Calculated properties

At the PBEsol on HSE06 geometries level, lithium at the zinc position next to a missing zinc atom in ZnO (charge -1, spin 1, about C1 symmetry, nucleus: Zn with 4 O at 1.93 to 2.01 Å, 3.97 Å from the atom with the most spin) (remark: the isotropic part lacks core polarization) shows an isotropic ⁶⁷Zn hyperfine coupling a of -6.81 MHz and an axial ⁶⁷Zn hyperfine coupling b (A∥ = a + 2b) of 1.12 MHz.

At the PBEsol on HSE06 geometries level, tungsten at the indium position next to zinc on the gallium site in monoclinic InGaZnO4 (P2/m) (Ga and Zn ordered in rows, charge 0, spin 1, on the In site with 6 O at a mean 2.19 Å, about Cs symmetry, nucleus: Zn with 4 O at 1.93 to 2.05 Å, 3.56 Å from the atom with the most spin, mean of 2 alike) (remark: sensitive to the k-mesh; the isotropic part lacks core polarization) shows an isotropic ⁶⁷Zn hyperfine coupling a of 2.88 MHz and an axial ⁶⁷Zn hyperfine coupling b (A∥ = a + 2b) of 0.18 MHz.